With r2SCAN, we obtain for LaMoPO (space group P4/nmm) an interband ε2 at 3 eV of 16 and an interband ε2 at 5 eV of 9.0.
With r2SCAN, we obtain for SrAu2In (space group P63/mmc, #194) an interband ε2 at 3 eV of 6.9 and an interband ε2 at 5 eV of 4.6.
With r2SCAN, we obtain for CaMg2Ga (space group Cmcm, #63) an interband ε2 at 0.5 eV of 19, an interband ε2 at 0.75 eV of 23, an interband ε2 at 1 eV of 23, an interband ε2 at 1.25 eV of 33, an interband ε2 at 1.5 eV of 46 and an interband ε2 at 2 eV of 26.
With r2SCAN, we obtain for TaNiIr2 (space group P4/mmm, #123) an interband ε2 at 3 eV of 28 and an interband ε2 at 5 eV of 11.
With r2SCAN, we obtain for Y2IrAg (space group Fm-3m, #225) an interband ε2 at 3 eV of 9.3 and an interband ε2 at 5 eV of 15.
With r2SCAN, we obtain for MgRh4Zn2Sn (space group P4/mmm, #123) an interband ε2 at 0.5 eV of 19, an interband ε2 at 0.75 eV of 17, an interband ε2 at 1 eV of 17, an interband ε2 at 1.25 eV of 17, an interband ε2 at 1.5 eV of 18 and an interband ε2 at 2 eV of 17.
With r2SCAN, we obtain for Sc2PtAu (space group Pmc21, #26) an interband ε2 at 0.5 eV of 88, an interband ε2 at 0.75 eV of 50, an interband ε2 at 1 eV of 32, an interband ε2 at 1.25 eV of 20, an interband ε2 at 1.5 eV of 16 and an interband ε2 at 2 eV of 16.
Calculations on Sr2Au3Sn6 (space group P-62m, #189) with r2SCAN yield an interband ε2 at 0.5 eV of 52, an interband ε2 at 0.75 eV of 54, an interband ε2 at 1 eV of 45, an interband ε2 at 1.25 eV of 29, an interband ε2 at 1.5 eV of 26 and an interband ε2 at 2 eV of 26.